Calculated properties

At the DFT (PBEsol) level, In5Al2SiSb6 [P1, triclinic] (dopants close together) shows an interaction energy of the pair (negative for attraction) of 0.163 eV. At the r2SCAN meta-GGA level, a (110)-oriented surface of Sc4CoCu3 [P4/mmm, tetragonal] (6.7 Å slab) shows a magnetic moment of 0.10 μB per atom. According to r2SCAN meta-GGA, Co10Ni5Pt [Immm] has a magnetic moment of 1.40 μB per atom. At the HSE06 hybrid DFT level, the (100) surface of PdNiAu6 [I4/mmm] (4.0 Å film) shows a calculated band gap of 0.00 eV. According to HSE06 hybrid DFT, a (100) surface slab of Ti2RuSi2 (thickness ≈ 9 Å, indices referred to the ordered cell) has a work function of 4.39 eV. According to r2SCAN meta-GGA, Ba2TaN3 [C2/c, monoclinic] has a volume of 20.3 Å³ per atom. At the WC level, IrAsTe [P2_1/c, monoclinic] shows a calculated gap between filled and empty levels of 0.061 eV. At the TASK level, NaAcPb2S4 [I-4m2, tetragonal] shows a hole mass (harmonic mean over directions) of 0.385 m_e. At the r2SCAN+SOC level, a (010)-oriented surface of La6GeSe5 [C2/m, monoclinic] (19.3 Å slab) shows a work function of 2.31 eV. At the HSE06 hybrid DFT level, NiAgCu2 [R3m, rhombohedral] (remark: doubtful: it includes the strain energy of another functional's geometry) shows a formation energy of 0.13 eV per atom. According to r2SCAN+rVV10, a neutral Au monovacancy (V(Au)) in Ni2AuSn2 [P3m1, trigonal] (30-atom supercell, referenced to the pure elements) has a formation energy of 0.90 eV. According to evGW0@r2SCAN, Se substituting for O (site 1 of 5) in BaMgTe2O7 [Ama2] (1 in 28) has a calculated widest gap near the Fermi level of 4.242 eV and a calculated gap between filled and empty levels of 4.242 eV.